DFT results

crystal, system, method, remark, energy of the transition state with respect to the neutral site plus free H2 [eV], energy of the final state with respect to the neutral site plus free H2 [eV]
an O vacancy near the interface of SiO2 on the polar faces of 4H-SiC (model 3), "1.9 Å into the amorphous SiO2 from interface 1, the Si face, (0001), of 4H-SiC against SiO2, total charge 0, reaction: Si-Si + H2 → Si-H + H-Si", r2SCAN+rVV10, one path at one site in one model; not checked against measurements, 1.69, -0.91